bare TiN(100), reaction [C2H3O2]* + MoF6 → F* + [C2H3O2]MoF5* at a full inhibitor layer of acetic acid (bound by AcOH → C2H3O2* + ½ H2; 5.6 per nm²), 1.78 nm² cell, gas at 10 Pa; transition-state theory on optB88-vdW//r2SCAN+rVV10 (remark: not checked against measurements; each molecule is taken to wait as the bound ion; from a constrained structure, not a true saddle; its electronic state is in doubt; the adsorbed precursor is ionized, so this holds only at about one per cell; with estimated vibrations); log10 of the rate constant of the reaction from the adsorbed state in s⁻¹ (400 °C) 4.7